Computed values

RuTi (Pm3̄m, no. 221), In solute, rich limits set by the pure elements or spontaneous vacancies, ignoring other compounds; RPBE on r2SCAN geometries (remark: the same calculation in r2SCAN missed its lab check; this route is in doubt); activation energy for Ru-vacancy-mediated diffusion at equilibrium under Ru-rich conditions, referenced to the most stable site 8.65 eV; equilibrium activation energy for diffusion by the Ti vacancy mechanism, relative to its most stable site (Ru-rich limit) 4.39 eV; equilibrium activation energy for diffusion by the Ru vacancy mechanism, relative to its most stable site (Ti-rich limit) 4.79 eV; activation energy for Ti-vacancy-mediated diffusion at equilibrium under Ti-rich conditions, referenced to the most stable site 6.46 eV
ruthenium aluminide (RuAl) (Pm3̄m, no. 221), V solute, rich limits set by the pure elements or spontaneous vacancies, ignoring other compounds; optB86b-vdW on r2SCAN geometries (remark: the same calculation in r2SCAN missed its lab check; this route is in doubt); activation energy for Ru-vacancy-mediated diffusion at equilibrium under Ru-rich conditions, referenced to the most stable site 5.26 eV; equilibrium activation energy for diffusion by the Al vacancy mechanism, relative to its most stable site (Ru-rich limit) 5.90 eV; equilibrium activation energy for diffusion by the Ru vacancy mechanism, relative to its most stable site (Al-rich limit) 2.00 eV; activation energy for Al-vacancy-mediated diffusion at equilibrium under Al-rich conditions, referenced to the most stable site 7.67 eV